Task: estimate the transition-state theory on ωB97M(2)//PBE0-D3(BJ) result for the gas-phase reaction AlI3 + HF → AlFI2 + HI (remark: not checked against measurements; the reactants first form a complex; the barrier from the reactants' complex may be much higher).
Answer: log10 of the pseudo-first-order rate constant in s⁻¹ at 100 Pa of co-reactant and 200 °C 5.4, log10 of the pseudo-first-order rate constant in s⁻¹ at 100 Pa of co-reactant and 300 °C 5.0 and log10 of the pseudo-first-order rate constant in s⁻¹ at 100 Pa of co-reactant and 400 °C 4.8

Q: What does transition-state theory on HSE06-D3(BJ)//r2SCAN+rVV10 give for the reaction O-H* + SiH3(NiPr2) → O-SiH3* + HNiPr2 (SiH3(NiPr2) = (diisopropylamino)silane) on amorphous SiO₂ surface bearing 4.1 OH groups per nm² (1.45 nm² surface unit cell, gas-phase pressure of 10 Pa) (remark: r2SCAN+rVV10 missed its lab check on sticking probabilities; one patch of a glass that a learned potential made; the reference surface relaxed to a lower form; the slab has a lower form)?
A: The Arrhenius activation energy of the reaction from the adsorbed state at 250 °C is 0.30 eV, the common logarithm of the forward reaction rate coefficient (per second, from the adsorbed state) at 250 °C is 9.6, the log10 of the back-reaction rate constant in s⁻¹ at 250 °C is 8.3 and the base-10 logarithm of the reactive sticking coefficient, 250 °C is -0.2.